amorphous HfO2 surface with an OH density of 6.7 nm⁻², reaction O-H* + Ru(EtCp)(dmpd) → O-Ru(dmpd)* + EtCpH (Ru(EtCp)(dmpd) = (2,4-dimethylpentadienyl)(ethylcyclopentadienyl)ruthenium), 1.19 nm² cell by ωB97M-V//r2SCAN+rVV10 (remark: r2SCAN+rVV10 missed its lab check on barriers; crowded by its periodic images; one patch of a glass that a learned potential made) → activation barrier from the adsorbed state 2.54 eV, TS energy relative to separated reactants 0.99 eV
diamond cubic silicon [Fd-3m, #227], gold at a substitutional site next to nitrogen at a substitutional site, charge +1, spin 1/2, about C1 symmetry, nucleus: Si with 4 Si at 2.35 to 2.36 Å, 3.76 Å from the atom with the most spin by HSE06 hybrid DFT → net spin within the atom's Voronoi cell 0.034 electrons, net s-electron spin within the atom's projector augmented-wave sphere 0.002 electrons, integrated p spin density inside the atomic PAW sphere 0.014 electrons, Nd↑ − Nd↓ in the atom's PAW sphere 0.001 electrons